* TiAl3 (titanium trialuminide) (space group I4/mmm), one He atom captured by the Al monovacancy, lowest-energy Al site, He coordinated by 4 Ti and 8 Al: r2SCAN meta-GGA He LVM energy (lowest of 3 modes, fixed host) 33 meV, He vibrational energy ħω (middle of three modes, frozen host lattice) 33 meV, energy of the highest of the three local vibrational modes of He in a frozen host lattice 52 meV
* TiAlN2 (space group I41/amd), one He atom captured by the Ti monovacancy, He-N coordination number 6, one Al leaves its site to form the antisite Al_Ti: r2SCAN meta-GGA He LVM energy (lowest of 3 modes, fixed host) 72 meV, He vibrational energy ħω (middle of three modes, frozen host lattice) 74 meV, energy of the highest of the three local vibrational modes of He in a frozen host lattice 81 meV